Computed values

Within r2SCAN+D3(BJ)-ATM, the V_Se× defect (site 3 of 9) in trigonal Hf₄ZrSSe₉ (P3m1, #156) (45-site supercell, all Δμ = 0 relative to the elemental phases) (remark: doubtful: it includes the strain energy of another functional's geometry) is found to have an E_form of 4.10 eV.

trigonal Cs₂SiH₆ (P3̄m1, #164) was studied in DFT (LDA), where its theoretical maximum gap around the Fermi energy equals 1.812 eV and its theoretical energy gap between occupied and unoccupied states equals 1.812 eV.

Ni substituting for Al in YPd5Al2 (Fmmm) (1 in 8) was studied in DFT-r2SCAN, where its substitutional energy equals 2.18 eV.

hexagonal Sc₃RuCoGa₄ (P6̄, #174) was studied in PBEsol+DMFT, where its maximum PM-phase persistent d-shell moment equals 0.144 μB, its largest unscreened (instantaneous) d-shell local moment equals 1.468 μB and its m*/m_band equals 1.100.

Within DFT-PBEsol, tetragonal V₃B₂(101) (P4/mbm, #127) (6.6-Å-thick slab) is found to have a WF of 3.93 eV.

Within HISS, tetragonal Ni₂Al₃ (I4/mmm, #139) is found to have a mean density of states in a window of roughly ±0.4 eV centred on E_F of 0.181 states/eV per atom.

Within PET-OMAD-S (machine-learned potential), orthorhombic Ti₂TaGe₆ (C222, #21) (remark: without LO-TO splitting) is found to have a highest-frequency Γ mode without LO–TO splitting of 284 cm^-1.

Within DFT-r2SCAN, the Cd_Ir defect in L12 TiIr₃ (Pm3̄m, #221) (1 out of 24) is found to have a mean density of states in a window of roughly ±0.4 eV centred on E_F of 0.657 states/eV per atom.

A neutral Sn vacancy in LaAg2Sn2 (I4/mmm) (25-atom cell) was studied in DFT-PBEsol, where its mean density of states in a window of roughly ±0.4 eV centred on E_F equals 0.386 states/eV per atom.

triclinic TaW (P1̄, #2) was studied in DFT (LDA) (remark: doubtful: it includes the strain energy of another functional's geometry), where its formation enthalpy equals -0.06 eV atom⁻¹.

rhombohedral Cd₄Al₃GaAs₄S₄ (R3m, #160) was studied in DFT-HSE06, where its V/N equals 24.0 Å³/atom.

monoclinic TaSiC₂(010) (Cm, #8) (8.1-Å-thick slab) was studied in SOGGA (remark: doubtful: it includes the strain energy of another functional's geometry), where its surface energy equals 2.21 J/m2.

Within BEEF-vdW, tetragonal Sc₂SbTe(110) (P4/mmm, #123) (11.6-Å-thick slab) (remark: doubtful: it includes the strain energy of another functional's geometry) is found to have a surface energy of 0.42 J/m2.

Within DFT (LDA), the Ba_K defect (site 1 of 2) in trigonal K₃Ta₂PbO₉ (P3̄m1, #164) (1 out of 6) is found to have a mean density of states in a window of roughly ±0.4 eV centred on E_F of 0.366 states/eV per atom.

Within DFT-PBEsol, the (010) surface of GaAl4PAs4 (Cm) (8.0 Å film) is found to have a theoretical minimum vertical band gap of 1.111 eV.

The V_S× defect in orthorhombic CaAl₂S₂Se₂ (Cccm, #66) (56-site supercell, all Δμ = 0 relative to the elemental phases) was studied in DFT-r2SCAN, where its E_form equals 3.81 eV.

Within DFT-r2SCAN, O substituting for N (site 5 of 5) in HfZr3NbN5 (Cm) (1 in 15) is found to have a substitutional energy of -1.56 eV.

A nanosheet of monoclinic PbCdI₄ (C2/m, #12) (1L) was studied in vdW-DF-cx (remark: doubtful), where its conduction-band effective mass equals 0.75 mₑ.

Within DFT-r2SCAN, the Pd_Ni defect in hexagonal SrNi₂Al₉ (P6/mmm, #191) (1 out of 12) is found to have a cell parameter a of 7.887 Å, a cell parameter along the c axis of 3.928 Å, an avg. dopant–NN distance (9 neighbors) of 2.543 Å and a ΔV_atom/V_atom of 0.771 %.

orthorhombic Au₃InBiSb (Amm2, #38) was studied in DFT-PBEsol, where its formation enthalpy equals -0.12 eV atom⁻¹.

triclinic Ti₂Pt₂Se₃STe₄ (P1, #1) was studied in r2SCAN+rVV10, where its formation enthalpy equals -0.78 eV atom⁻¹.

Within DFT-HSE06, monoclinic InSbTe₄(010) (C2/m, #12) (8.6-Å-thick slab) is found to have a theoretical energy gap of 0.00 eV.

Within DFT-PBEsol, orthorhombic Ti₆Cu₄InPb₅ (Amm2, #38) (remark: doubtful: the cell and its end members may not have kept one structure) is found to have an excess enthalpy over a mechanical mixture of P6̄2m Ti₃Cu₂In₃ and P6̄2m Ti₃Cu₂Pb₃ of 1.089 meV/atom.

Within DFT-r2SCAN, the Al_Sn defect (site 1 of 2) in rhombohedral NaLiSn₂Br₆ (R3, #146) (1 out of 6) is found to have a cell parameter a of 7.473 Å, a cell parameter along the c axis of 20.43 Å, an avg. dopant–NN distance (6 neighbors) of 2.986 Å and a ΔV_atom/V_atom of 1.430 %.